First-principles data

the reaction AlH3(N(CH3)3)* → AlH2(N(CH3)3)* + H* on Al/Ir-terminated IrAl(110) precovered with 6.8 Cl per nm², 1.02 nm² cell / harmonic transition-state theory on RPBE//rev-vdW-DF2 (remark: it may split as it lands; the saddle has no imaginary mode on a rigid slab; may be too fast, as any rise to the separated fragments isn't counted) / base-10 logarithm of the forward reaction rate constant in s⁻¹ at 200 °C 11.8 / base-10 logarithm of the forward reaction rate constant in s⁻¹ at 300 °C 11.9 / base-10 logarithm of the forward reaction rate constant in s⁻¹ at 400 °C 12.0
H transfer to the surface (SiH₄* → SiH₃* + H*) on the Si-terminated TaSi₂(101̄2) slab with a preadsorbed Br layer of 7.9 atoms nm⁻², periodic surface cell of 1.53 square nanometres / harmonic transition-state theory on RPBE//rev-vdW-DF2 (remark: the surface itself rearranges; it may split as it lands; the layer has a lower arrangement that the search missed; the layer rearranges into a higher form than its reference, and a lower one may exist; may include a further rebuilding of the surface; getting through the layer probably has a higher barrier; the reactant is unbound in this method, so this means little) / base-10 logarithm of the forward reaction rate constant in s⁻¹ at 200 °C -7.8 / base-10 logarithm of the forward reaction rate constant in s⁻¹ at 300 °C -4.8 / base-10 logarithm of the forward reaction rate constant in s⁻¹ at 400 °C -2.6
the reaction SiHCl3* → SiCl3* + H* on Si-terminated CoSi2(111) precovered with 3.4 (EtCp) per nm², 1.49 nm² cell / harmonic transition-state theory on RPBE//rev-vdW-DF2 (remark: the layer has a lower arrangement that the search missed; the barrier may be too high, as the path starts above the reactants' lowest state; the layer rearranges into a higher form than its reference, and a lower one may exist; the barrier may be too low, as DFT didn't follow the whole path; may be too fast, as any rise to the separated fragments isn't counted; the reactant is unbound in this method, so this means little) / base-10 logarithm of the forward reaction rate constant in s⁻¹ at 200 °C -18.7 / base-10 logarithm of the forward reaction rate constant in s⁻¹ at 300 °C -13.3 / base-10 logarithm of the forward reaction rate constant in s⁻¹ at 400 °C -9.5
Al(CH₃CH(CH₂)CH₃)2* + Ti(CH₃)Cl₃* → Al(CH₃CH(CH₂)CH₃)2Cl* + Ti(CH₃)Cl₂* on the Al-terminated Al₃Ti(110) surface / harmonic transition-state theory on optB88-vdW//rev-vdW-DF2 (remark: the same calculation in rev-vdW-DF2 missed its lab check on barriers; only an estimate, as no saddle converged) / 200 °C forward rate constant per site at unit coverages, log10(k/s⁻¹) 7.6 / 300 °C forward rate constant per site at unit coverages, log10(k/s⁻¹) 8.5 / 400 °C forward rate constant per site at unit coverages, log10(k/s⁻¹) 9.2 / log10 of the reverse rate constant in s⁻¹ at 300 °C, per site at unit coverages 11.3
the reaction HCOOH* → CHOH* + O* on Mo(321) precovered with 3.6 N(CH3)2 per nm², 1.11 nm² cell / harmonic transition-state theory on r2SCAN+rVV10//rev-vdW-DF2 (remark: the same calculation in rev-vdW-DF2 missed its lab check on clean surfaces' barriers) / base-10 logarithm of the forward reaction rate constant in s⁻¹ at 200 °C 7.8 / base-10 logarithm of the forward reaction rate constant in s⁻¹ at 300 °C 8.8 / base-10 logarithm of the forward reaction rate constant in s⁻¹ at 400 °C 9.5
the reaction HCOOH* + F* → HCOO* + HF* on Ir(211) precovered with 12.8 F per nm², 1.09 nm² cell / harmonic transition-state theory on r2SCAN+rVV10//rev-vdW-DF2 (remark: the same calculation in rev-vdW-DF2 missed its lab check on clean surfaces' barriers; the layer rearranges into a higher form than its reference, and a lower one may exist) / 200 °C forward rate constant per site at unit coverages, log10(k/s⁻¹) 10.1 / 300 °C forward rate constant per site at unit coverages, log10(k/s⁻¹) 10.7 / 400 °C forward rate constant per site at unit coverages, log10(k/s⁻¹) 11.1
the reaction SiHC(CH3)(NCH3)2* → Me-amd* + SiH* on Ni/Si-terminated NiSi(010) (axes b < a < c), Me-amd: N,N'-dimethylacetamidinate / harmonic transition-state theory on rev-vdW-DF2 (remark: this method missed its lab check on barriers) / base-10 logarithm of the forward reaction rate constant in s⁻¹ at 200 °C 9.6 / base-10 logarithm of the forward reaction rate constant in s⁻¹ at 300 °C 10.3 / base-10 logarithm of the forward reaction rate constant in s⁻¹ at 400 °C 10.7 / log10 of the reverse rate constant in s⁻¹ at 300 °C, per site at unit coverages 1.1
Rh(acac)(CO)₂* → Rh(acac)(CO)* + CO* on Rh(211) with 11.2 H per nm² preadsorbed, 1.78 nm² cell, acac: acetylacetonate / harmonic transition-state theory on r2SCAN+rVV10//rev-vdW-DF2 (remark: the same calculation in rev-vdW-DF2 missed its lab check on clean surfaces' barriers; the slab's lower magnetic state isn't used; may be too fast, as any rise to the separated fragments isn't counted) / base-10 logarithm of the forward reaction rate constant in s⁻¹ at 200 °C 11.8 / base-10 logarithm of the forward reaction rate constant in s⁻¹ at 300 °C 12.0 / base-10 logarithm of the forward reaction rate constant in s⁻¹ at 400 °C 12.1 / log10 of the probability of reaction per impinging gas molecule at 300 °C, provided the layer does not block it 0.0
reaction Hf(HBr)N* → HfN* + HBr* on Hf/N-terminated HfN(100) / harmonic transition-state theory on rev-vdW-DF2 (remark: this method missed its lab check on barriers; freeing the products takes more than this barrier; a reactant or product has no intact minimum; further bonds break past the saddle) / base-10 logarithm of the forward reaction rate constant in s⁻¹ at 200 °C 9.9 / base-10 logarithm of the forward reaction rate constant in s⁻¹ at 300 °C 10.4 / base-10 logarithm of the forward reaction rate constant in s⁻¹ at 400 °C 10.7
CH₃C(O)CHCCH₂* → CH₃CCHCCH₂* + O* step on a η2-CuAl(001) slab with Al/Cu termination, Miller indices referred to axes b < c < a / harmonic transition-state theory on rev-vdW-DF2 (remark: this method missed its lab check on barriers; the surface itself rearranges) / base-10 logarithm of the forward reaction rate constant in s⁻¹ at 200 °C 3.9 / base-10 logarithm of the forward reaction rate constant in s⁻¹ at 300 °C 5.3 / base-10 logarithm of the forward reaction rate constant in s⁻¹ at 400 °C 6.4 / log10 of the reverse rate constant in s⁻¹ at 300 °C, per site at unit coverages 2.0 / common logarithm of the reaction probability per molecule striking the surface from the gas at 300 °C 0.0
ligand dissociation step Al(CH₃CH(CH₂)CH₃)Cl_ads → AlCl_ads + CH₃CH(CH₂)CH₃_ads on the Al-terminated NiAl(100) slab / harmonic transition-state theory on RPBE//rev-vdW-DF2 (remark: the saddle has no imaginary mode on a rigid slab; the barrier may be too low, as DFT didn't follow the whole path) / base-10 logarithm of the forward reaction rate constant in s⁻¹ at 200 °C 8.1 / base-10 logarithm of the forward reaction rate constant in s⁻¹ at 300 °C 8.9 / base-10 logarithm of the forward reaction rate constant in s⁻¹ at 400 °C 9.4 / log10 of the reverse rate constant in s⁻¹ at 300 °C, per site at unit coverages 3.4
H transfer from adsorbed SiH₃N(CH₃)₂ to the Mo/Si-terminated tetragonal MoSi₂(110) surface to give SiH₂N(CH₃)₂* and H* / harmonic transition-state theory on optB88-vdW//rev-vdW-DF2 (remark: the same calculation in rev-vdW-DF2 missed its lab check on barriers) / base-10 logarithm of the forward reaction rate constant in s⁻¹ at 200 °C 9.6 / base-10 logarithm of the forward reaction rate constant in s⁻¹ at 300 °C 10.1 / base-10 logarithm of the forward reaction rate constant in s⁻¹ at 400 °C 10.3 / log10 of the reverse rate constant in s⁻¹ at 300 °C, per site at unit coverages 8.7 / common logarithm of the reaction probability per molecule striking the surface from the gas at 300 °C 0.0
reaction HCOOH* → HCO* + OH* on Ru(10-15) precovered with 1.2 dmpd per nm², 1.69 nm² cell, dmpd: 2,4-dimethylpentadienyl / harmonic transition-state theory on rev-vdW-DF2 (remark: this method missed its lab check on clean surfaces' barriers) / base-10 logarithm of the forward reaction rate constant in s⁻¹ at 200 °C 9.0 / base-10 logarithm of the forward reaction rate constant in s⁻¹ at 300 °C 9.7 / base-10 logarithm of the forward reaction rate constant in s⁻¹ at 400 °C 10.3 / log10 of the reverse rate constant in s⁻¹ at 300 °C, per site at unit coverages -0.5
Si₂H₆(ads) → 2 SiH₃(ads) on NbSi₂(101̄2) (Si-terminated) with a preadsorbed Cl coverage of 9.1 nm⁻², periodic surface cell of 1.53 square nanometres / harmonic transition-state theory on r2SCAN+rVV10//rev-vdW-DF2 (remark: the same calculation in rev-vdW-DF2 missed its lab check on clean surfaces' barriers; the surface itself rearranges; the layer rearranges into a lower form than its reference; an adsorbed state may be short-lived; it may split as it lands; the layer has a lower arrangement that the search missed; counts from the reactant's rearranged layer; the top may be too high, as its layer is in a higher form than the reactant's; the search may have missed a lower arrangement of the layer; may include a further rebuilding of the surface; getting through the layer probably has a higher barrier; only an estimate, as no saddle converged) / base-10 logarithm of the forward reaction rate constant in s⁻¹ at 200 °C -8.0 / base-10 logarithm of the forward reaction rate constant in s⁻¹ at 300 °C -5.0 / base-10 logarithm of the forward reaction rate constant in s⁻¹ at 400 °C -2.8
elementary step Ti(cyclo[CCHCHCHCH])* → Ti* + cyclo[CCHCHCHCH]* over Ti₅Si₃(0001) with mixed Si/Ti termination / harmonic transition-state theory on RPBE//rev-vdW-DF2 (remark: the program warned about an electronic state; the saddle has no imaginary mode on a rigid slab) / base-10 logarithm of the forward reaction rate constant in s⁻¹ at 200 °C 2.5 / base-10 logarithm of the forward reaction rate constant in s⁻¹ at 300 °C 4.3 / base-10 logarithm of the forward reaction rate constant in s⁻¹ at 400 °C 5.5 / log10 of the reverse rate constant in s⁻¹ at 300 °C, per site at unit coverages 9.0
O transfer to the surface (WO₂Cl₂* → WOCl₂* + O*) on the Si-terminated (112) slab of tetragonal WSi₂ with a preadsorbed W layer of 18.5 atoms nm⁻², periodic surface cell of 1.24 square nanometres / harmonic transition-state theory on optB88-vdW//rev-vdW-DF2 (remark: the same calculation in rev-vdW-DF2 missed its lab check on clean surfaces' barriers; the surface itself rearranges; an adsorbed state may be short-lived; it may split as it lands; the barrier may be too high, as the path starts above the reactants' lowest state; the layer is metastable; only an estimate, as no saddle converged; may be too fast, as any rise to the separated fragments isn't counted; further bonds break past the saddle) / base-10 logarithm of the forward reaction rate constant in s⁻¹ at 200 °C 0.2 / base-10 logarithm of the forward reaction rate constant in s⁻¹ at 300 °C 2.5 / base-10 logarithm of the forward reaction rate constant in s⁻¹ at 400 °C 4.1
*CH₃NNH → *CH₃NN + *H over Pt(111) / harmonic transition-state theory on RPBE//rev-vdW-DF2 / base-10 logarithm of the forward reaction rate constant in s⁻¹ at 200 °C 6.7 / base-10 logarithm of the forward reaction rate constant in s⁻¹ at 300 °C 7.7 / base-10 logarithm of the forward reaction rate constant in s⁻¹ at 400 °C 8.5 / log10 of the reverse rate constant in s⁻¹ at 300 °C, per site at unit coverages 3.5 / common logarithm of the reaction probability per molecule striking the surface from the gas at 300 °C -4.9
reaction Al(CH3CH(CH2)CH3)3Cl* + ZrCpCl2* → Al(CH3CH(CH2)CH3)2Cl* + Zr(CH3CH(CH2)CH3)CpCl2* on Al-terminated D023-ZrAl3(110) / harmonic transition-state theory on rev-vdW-DF2 (remark: this method missed its lab check on barriers) / 200 °C forward rate constant per site at unit coverages, log10(k/s⁻¹) -4.6 / 300 °C forward rate constant per site at unit coverages, log10(k/s⁻¹) -1.8 / 400 °C forward rate constant per site at unit coverages, log10(k/s⁻¹) 0.2 / log10 of the reverse rate constant in s⁻¹ at 300 °C, per site at unit coverages 1.0
the reaction Cu(Cp)* → Cu(cyclo[CCHCHCHCH])* + H* on Cu(111) / harmonic transition-state theory on optB88-vdW//rev-vdW-DF2 (remark: the same calculation in rev-vdW-DF2 missed its lab check on barriers) / base-10 logarithm of the forward reaction rate constant in s⁻¹ at 200 °C -3.2 / base-10 logarithm of the forward reaction rate constant in s⁻¹ at 300 °C -0.4 / base-10 logarithm of the forward reaction rate constant in s⁻¹ at 400 °C 1.6
oxygen transfer to the surface (MoO₂Cl₂* → MoOCl₂* + O*) on Si-terminated Mo₃Si(110) with an initial Si adatom density of 8.9 nm⁻², periodic surface cell of 1.35 square nanometres / harmonic transition-state theory on rev-vdW-DF2 (remark: this method missed its lab check on clean surfaces' barriers; an adsorbed state may be short-lived; may be too fast, as any rise to the separated fragments isn't counted) / base-10 logarithm of the forward reaction rate constant in s⁻¹ at 200 °C 8.0 / base-10 logarithm of the forward reaction rate constant in s⁻¹ at 300 °C 8.8 / base-10 logarithm of the forward reaction rate constant in s⁻¹ at 400 °C 9.4
decomposition of adsorbed Al(CH₃)₂ClF to adsorbed Al(CH₃)ClF and adsorbed CH₃ on Al/Ru-terminated RuAl(110) / harmonic transition-state theory on RPBE//rev-vdW-DF2 (remark: an adsorbate has partly split; the barrier may be too low, as DFT didn't follow the whole path) / base-10 logarithm of the forward reaction rate constant in s⁻¹ at 200 °C 11.6 / base-10 logarithm of the forward reaction rate constant in s⁻¹ at 300 °C 11.9 / base-10 logarithm of the forward reaction rate constant in s⁻¹ at 400 °C 12.1
reaction Ni(tmeda)Cl2* → Ni(tmeda)Cl* + Cl* on Al-terminated Ni2Al3(10-11), tmeda: tetramethylethylenediamine / harmonic transition-state theory on optB88-vdW//rev-vdW-DF2 (remark: the same calculation in rev-vdW-DF2 missed its lab check on barriers; it probably has a faster way to split) / base-10 logarithm of the forward reaction rate constant in s⁻¹ at 200 °C 12.2 / base-10 logarithm of the forward reaction rate constant in s⁻¹ at 300 °C 12.3 / base-10 logarithm of the forward reaction rate constant in s⁻¹ at 400 °C 12.3 / log10 of the reverse rate constant in s⁻¹ at 300 °C, per site at unit coverages 6.9 / common logarithm of the reaction probability per molecule striking the surface from the gas at 300 °C 0.0
reaction of adsorbed AlH₂ with adsorbed CuI to form adsorbed AlH₂I and an adsorbed copper atom on Al/Cu-terminated θ-CuAl₂(101) / harmonic transition-state theory on RPBE//rev-vdW-DF2 / 200 °C forward rate constant per site at unit coverages, log10(k/s⁻¹) 10.0 / 300 °C forward rate constant per site at unit coverages, log10(k/s⁻¹) 10.4 / 400 °C forward rate constant per site at unit coverages, log10(k/s⁻¹) 10.6 / log10 of the reverse rate constant in s⁻¹ at 300 °C, per site at unit coverages 10.1
reaction Ni(dmap)* → Ni* + dmap* on Ni(111), dmap: 1-dimethylamino-2-propoxide / harmonic transition-state theory on RPBE//rev-vdW-DF2 (remark: no saddle, as the path falls straight to the products) / base-10 logarithm of the forward reaction rate constant in s⁻¹ at 200 °C -0.6 / base-10 logarithm of the forward reaction rate constant in s⁻¹ at 300 °C 1.5 / base-10 logarithm of the forward reaction rate constant in s⁻¹ at 400 °C 3.0 / log10 of the reverse rate constant in s⁻¹ at 300 °C, per site at unit coverages 8.9